ωB97M-V/SMD//B3LYP-D4 with no outer waters predicts that [Cu(SO3)(H2O)3](aq) (square pyramidal, doublet, ligand bound by 2 O; ligand, in any protonation state: sulfite) has an intrinsic atomic orbital partial charge on copper of 1.34 e, a Σq_IAO over the SO3 ligand of -1.55 e, an average intrinsic atomic orbital (IAO) charge per coordinated water molecule of 0.07 e, an IAO charge on the most positive H of 0.442 e and a spin population ρ_s(Cu) of 0.71.
ωB97M-V/SMD//B3LYP-D4 with no outer waters predicts that the [Cu(CH4N2S)(H2O)5]2+ cation in aqueous media (octahedral, doublet, ligand bound by 1 S; ligand, in any protonation state: thiourea) (remark: a structure keeps a stray imaginary mode) has an intrinsic atomic orbital partial charge on copper of 1.34 e, an intrinsic atomic orbital charge on the thiourea ligand of 0.23 e, an average intrinsic atomic orbital (IAO) charge per coordinated water molecule of 0.08 e, an IAO charge on the most positive H of 0.438 e and a spin population ρ_s(Cu) of 0.72.
ωB97M-V/SMD//B3LYP-D4 with no outer waters gives aqueous [CuF4]²⁻ (square planar, doublet) an intrinsic atomic orbital partial charge on copper of 1.48 e, an average IAO charge per F ligand of -0.87 e and a spin population ρ_s(Cu) of 0.77.
ωB97M-V/SMD//B3LYP-D4 with no outer waters gives Cu(CN)2(H2O)2⁻ (aq) (roughly seesaw, singlet, ligand bound by 2 C; ligand, in any protonation state: cyanide) an intrinsic atomic orbital partial charge on copper of 0.61 e, an average charge of one CN ligand from intrinsic atomic orbital analysis of -0.83 e, an average intrinsic atomic orbital (IAO) charge per coordinated water molecule of 0.03 e and an IAO charge on the most positive H of 0.416 e.
ωB97M-V/SMD//B3LYP-D4 with no outer waters predicts that aqueous [Cu(C3H3N2)2]⁻ (linear, singlet, ligand bound by 2 ring N; ligand, in any protonation state: pyrazole) has an intrinsic atomic orbital partial charge on copper of 0.64 e and a mean intrinsic atomic orbital charge per pyrazole ligand of -0.82 e.